| Formula | Space group | Case | Method | Remark | Result |
|---|---|---|---|---|---|
| AlRh4TiZn2 | P4/mmm | neutral Ti vacancy (V_Ti), supercell size: 32 atoms | GGA-PBEsol | - | electronic DOS in a window of about ±0.4 eV centered on the Fermi energy 0.403 states/eV per atom |
| GaMg5Sn | P4/mmm | Si dopant on a Ga site (Si_Ga), 1/8 substitution | SG4 | doubtful | electronic DOS in a window of about ±0.4 eV centered on the Fermi energy 0.285 states/eV per atom |
| CrN3NbW | Cm | Fe dopant on a Cr site (Fe_Cr), 1/4 substitution | r²SCAN | - | electronic DOS in a window of about ±0.4 eV centered on the Fermi energy 0.220 states/eV per atom; spin polarization near E_F -49.52 %; total magnetic moment per cell 0.520 μ_B; highest spin moment of any atom 3.267 μ_B |
| Ag3Al4CuLa2 | P-4m2 | - | HSE | - | electronic DOS in a window of about ±0.4 eV centered on the Fermi energy 0.511 states/eV per atom |